* Ni-Ag-Al compound NiAgAl2 in R-3m: GGA-PBE near-Fermi-level density of states (DOS, window half-width ≈ 0.2 eV) 0.374 states/eV per atom, average Fermi velocity 7.246 10⁵ m/s
* bcc In, (111) face, 8.8 Å slab: WC (remark: doubtful) near-Fermi-level density of states (DOS, window half-width ≈ 0.2 eV) 0.435 states/eV per atom
* CNV2 in P4/mmm: GGA-PBEsol near-Fermi-level density of states (DOS, window half-width ≈ 0.2 eV) 0.668 states/eV per atom, average Fermi velocity 4.550 10⁵ m/s
* WC-type TaC in P-6m2, (11-20) surface, 6.0 Å film: GGA-PBE near-Fermi-level density of states (DOS, window half-width ≈ 0.2 eV) 0.498 states/eV per atom
* palladium selenide (Pd4Se) in P-42_1c, (001) face, 8.5 Å slab: r²SCAN near-Fermi-level density of states (DOS, window half-width ≈ 0.2 eV) 0.658 states/eV per atom
* yttrium scandium nitride (YSc2N3) in P-3m1, (10-10) face, 8.5 Å slab: DFT-LDA near-Fermi-level density of states (DOS, window half-width ≈ 0.2 eV) 0.328 states/eV per atom
* Ag, (111) face, 4.7 Å slab: GGA-PBEsol (remark: doubtful) near-Fermi-level density of states (DOS, window half-width ≈ 0.2 eV) 0.303 states/eV per atom
* TiPdSi2 in Pmc21, (010) surface, 9.5 Å film: GGA-PBEsol near-Fermi-level density of states (DOS, window half-width ≈ 0.2 eV) 0.563 states/eV per atom
* W-Pt compound WPt3 in I4/mmm, (100) face, 7.8 Å slab: DFT-LDA near-Fermi-level density of states (DOS, window half-width ≈ 0.2 eV) 0.648 states/eV per atom
* Cr2Se2Te4V in C2/m: rVV10 near-Fermi-level density of states (DOS, window half-width ≈ 0.2 eV) 0.522 states/eV per atom, DOS spin polarization near E_F 51.19 %, maximum local spin moment 2.524 Bohr magnetons
* palladium tantalum niobium sulfide (PdTaNbS6) in Cm: rev-vdW-DF2 near-Fermi-level density of states (DOS, window half-width ≈ 0.2 eV) 0.163 states/eV per atom
* cobalt iodide (CoI2) in P-3m1, two-dimensional structure, thickness of 4 layers: DFT-LDA near-Fermi-level density of states (DOS, window half-width ≈ 0.2 eV) 0.900 states/eV per atom, DOS spin polarization near E_F 88.54 %, maximum local spin moment 0.848 Bohr magnetons